DFT results

Compound  Symmetry  Functional  Result
B9 Ba3 O18 Y1  P6$_3$/m  r²SCAN shifted to the HSE06 gap  long-wavelength limit of the optical refractive index n$_∞$ 1.66; electronic part of the relative permittivity (ε$_{el}$) 2.77; refractive index at a wavelength of 589 nm 1.68; birefringence Δn at long wavelengths 0.083; 589 nm birefringence 0.086; Abbe number V$_d$ 69
Ca1 Mg3 Pd2  P6/mmm  r²SCAN  fractional change in magnetic moment per fractional change in volume 0.07; bulk modulus 58.4 GPa
K7SrY2B15O30  R32  r²SCAN  K$_0$ 46 GPa
MgNb2O6  Pbcn  r²SCAN  mean Bader basin volume V$_{Bader}$ of Mg 4.7 Å³; mean Bader basin volume V$_{Bader}$ of Nb 9.2 Å³; mean Bader basin volume V$_{Bader}$ of O 13.2 Å³
Mg2NiAu  P4/mmm  r²SCAN  imaginary part of the interband dielectric function at 3 eV 9.2; imaginary part of the interband dielectric function at 5 eV 3.2
Na6 P4 S16 Sr3  R3m  r²SCAN  electron density-of-states effective mass 1.6 m_0; electron effective density of states (Nc) at room temperature 4.9e+19 per cm³; CB1–CB2 separation 0.47 eV; effective mass of holes 1.8 m_0; valence band DOS mass 5.0 m_0; effective density of states for holes at room temperature 2.8e+20 per cm³
LiLaNpO5  C2/c  r²SCAN+U  convex hull distance ΔE$_{hull}$ 42 meV atom⁻¹; volumetric mass density 6.53 g/cc
Co1 F4 Li2  C2/m  HSE06  theoretical band gap E$_g$ 4.9 eV
Ba3 Ni1 O9 Sn2  P$\bar{3}$m1  r²SCAN+U  mean Bader basin volume V$_{Bader}$ of Ba 21.0 Å³; mean Bader basin volume V$_{Bader}$ of Ni 7.6 Å³; mean Bader basin volume V$_{Bader}$ of Sn 9.5 Å³; mean Bader basin volume V$_{Bader}$ of O 12.5 Å³
Br7 Cu2 K1 Tl2  I4/mmm  HSE06  theoretical E$_{gap}$ with SO coupling 0.00 eV
Ca1 Ge4 Ir4 Y1  P4/mmm  r²SCAN  C$_{11}$ 261 GPa; C$_{12}$ 112 GPa; C$_{13}$ 89.3 GPa; C$_{33}$ 233 GPa; C$_{44}$ 72.1 GPa; C$_{66}$ 110 GPa
La8RhIn2  C2/m  r²SCAN  ρ × λ (worst axis) 35.8 ×10⁻¹⁶ Ω m²
ScZn3  Cmcm  r²SCAN  intraband plasma frequency 4.45 eV; Fermi-surface rms average of v$_F$ 5.46 ×10⁵ m/s; interconnect figure of merit ρλ 14.2 ×10⁻¹⁶ Ω m²; lowest Drude plasma frequency 3.86 eV; largest principal plasma frequency 4.97 eV; resistivity scaling figure of merit ρλ for the best axis 11.5 ×10⁻¹⁶ Ω m²
Mo3 S2 Se4  P3m1  GW (G₀W₀@r²SCAN)  theoretical band gap E$_g$ 0.9 eV
H2 O6 P2 Th1  P$\bar{3}$m1  HSE06  theoretical band gap E$_g$ 7.0 eV
Ag2 Al1 Zn6  C2/c  r²SCAN  mean Bader basin volume V$_{Bader}$ of Ag 19.6 Å³; mean Bader basin volume V$_{Bader}$ of Zn 15.2 Å³; mean Bader basin volume V$_{Bader}$ of Al 10.7 Å³